Calculated properties

ωB97X-D3(BJ) gives an intermediate of the gas-phase protolysis PtF6 + CH3CH2OH → Pt(CH3CH2O)F5 + HF (triplet, whose only reacting bonds are the old Pt-F and the new H-F) a S − S(separated reactants) at 298 K and 1 bar of -97.0 J/(mol K), an overall charge on the first reactant's atoms by Hirshfeld (stockholder) partitioning of -0.25 e and a total spin population on the atoms of the first reactant of 1.00.
ωB97X-D3(BJ) gives the product complex of the gas-phase protolysis Co(acac)2 + HI → Co(acac)I + Hacac (quartet; Hacac: acetylacetone (enol), acac: acetylacetonate) a S − S(separated reactants) at 298 K and 1 bar of -127.4 J/(mol K), an overall charge on the first reactant's atoms by Hirshfeld (stockholder) partitioning of 0.19 e and a total spin population on the atoms of the first reactant of 2.90.
ωB97X-D3(BJ) predicts that the reactant adduct in the vapor-phase protolysis step RhCl(CO)2 + CH3SH → Rh(CH3S)(CO)2 + HCl (singlet spin state) has a S − S(separated reactants) at 298 K and 1 bar of -167.8 J/(mol K) and an overall charge on the first reactant's atoms by Hirshfeld (stockholder) partitioning of -0.25 e.
ωB97X-D3(BJ) gives the reactant complex of the gas-phase abstraction MoBr4 + SiCl3 → MoBr3 + SiBrCl3 (quartet) a S − S(separated reactants) at 298 K and 1 bar of -179.6 J/(mol K), a molybdenum–silicon interatomic distance for the additional bond joining the reactants of 2.74 angstrom, a Mayer bond order (MBO) of the additional Mo–Si bond linking the reactants of 0.44, an overall charge on the first reactant's atoms by Hirshfeld (stockholder) partitioning of -0.01 e and a total spin population on the atoms of the first reactant of 2.50.